Computed values

low-density a-InGaZnO4 model with ρ = 5.24 g·cm⁻³, In atom (bonded to 6 O; 2.82 Å from the defect) at interstitial H (charge -1; as a hydroxyl; nearest metals Ga at 2.5 Å, In at 2.6 Å, In at 2.8 Å, In at 2.8 Å and In at 3.1 Å)
functional: HSE06 on r²SCAN geometries
remark: such values missed their lab check, which had only other elements; a learned potential made the glass; metals trap two of the electrons, and in HSE06 such forms are almost never as stable as charge +1; the sign means little, as η is near 1
¹¹⁵In C_Q: -260 MHz

amorphous ternary oxide containing indium and zinc in a mole ratio of 5 to 1, In atom (bonded to 6 O at 2.07 to 2.34 Å), pristine structure from quench run 1
functional: HSE06 on r²SCAN geometries
remark: such values missed their lab check, which had only other elements; a learned potential made the glass
¹¹⁵In C_Q: 246 MHz

In-Ga-Zn oxide (amorphous, 10:1:1 metal atomic ratio), In atom (bonded to 5 O; to 6 O without the defect; 3.89 Å from the defect) at an O vacancy (charge +2; the missing O was bonded to 2 In and 1 Zn; nearest metals In at 2.1 Å, Zn at 2.2 Å, In at 2.6 Å, In at 3.3 Å and In at 3.4 Å)
functional: r²SCAN
remark: such values missed their lab check, which had only other elements; a learned potential made the glass
¹¹⁵In C_Q: 157 MHz
EFG asymmetry parameter η: 0.56

amorphous In-Ga-Zn oxide (In:Ga:Zn = 1:3:2), In atom (with a share of the trapped electrons; neighbours O at 2.08, 2.16, 2.24 and 2.35 Å; nearest metal Ga at 2.70 Å; 2.13 Å from the defect) at an O vacancy holding one H (charge -1; as H on metal; the missing O was bonded to 3 Ga; nearest metals Ga at 1.4 Å, In at 2.1 Å, Zn at 2.4 Å, Ga at 3.3 Å and Ga at 3.4 Å)
functional: LAK on r²SCAN geometries
remark: such values missed their lab check, which had only other elements; a learned potential made the glass; metals trap two of the electrons, and in HSE06 such forms are almost never as stable as charge +1
¹¹⁵In C_Q: -270 MHz
EFG asymmetry parameter η: 0.31